Calculated properties

Q: What does DFT (r2SCAN) give for the recoil ejection of H from the surface of β-Si3N4(0001) with 6.0 Cl and 6.0 NH per nm² (kick along the outward normal to the H atom, which has 1 H-N bond to the surface and lies 1.01 Å below the highest atom, 1.50 nm² cell at 0 K)?
A: The H–N internuclear separation for the bond holding it to the surface before the recoil is applied is 1.01 angstrom, the q(H) of the kicked atom (Bader partitioning, before recoil) is 0.48 e and the average Bader charge on the bonded N neighbours prior to recoil is -2.01 e.